tetragonal (P42/nmc) HfO2 with Se on 3.12% of the anion sites, variable-cell relaxation to zero stress, Hf32O62Se2 supercell; r2SCAN+rVV10 (remark: not checked against measurements; the tetragonal cell is distorted, and is tetragonal only on average); Hill bulk modulus 170 GPa; Hill shear modulus 55 GPa